Computed values

ordered GaSe₀.₅S₀.₅ (Pmn2₁); GGA-PBE (remark: doubtful); volume: 25.8 Å3/atom
theta-TaN (P-6m2), -1.5% biaxial strain in the (0001) plane; GGA-PBEsol; perpendicular strain ε⊥ along the (0001) normal: 0.590 %